Calculated properties

Formula	Symmetry	Case	Method	Result
orthorhombic GeSi7	Pmm2	-	SevenNet-l3i5 (machine-learned potential)	Debye temperature from elastic constants 499.7 K
LuScO3	R3m	+3% uniaxial strain along [0001], other dimensions held	PET-OMat-S (machine-learned potential)	strain-induced change in total energy 7.578 meV atom⁻¹; uniaxial stress σ (positive in tension) 6.028 GPa